- F_O in low-density a-InGaZnO4 (5.24 g/cm³), at the oxygen site bound to gallium at 1.86 and 1.88 Å and to zinc at 2.04 Å before defect formation: HISS (remark: a learned potential made the glass; not checked against measurements; one site in one model; a lower form exists) Fermi level, counted upwards from the conduction band minimum, at which the ion takes two electrons and parts into a neutral O vacancy and a distant ion (charge +1) 0.37 eV